At the r²SCAN level, Sr2CuGaO3S [P4/nmm] (at 300 K) shows a median group speed of heat-carrying modes in the direction of best heat conduction of 2.0 km s⁻¹ and a median phonon lifetime (heat-carrying modes, κ_max direction) of 2.3 ps.